Computed values

At the PBE level, Pb_Sc (site 2 of 2) in YSc2InN4 (space group I-4m2) (1-in-8 replacement) (remark: doubtful) shows a net spin magnetization integrated over the cell of 0.364 μ_B and a maximum spin magnetic moment on a single atom of 0.063 μ_B. At the LDA level, Sb_S in potassium dithioferrate (space group C2/c) (1-in-16 replacement) (remark: doubtful) shows a net spin magnetization integrated over the cell of 0.040 μ_B and a maximum spin magnetic moment on a single atom of 2.513 μ_B.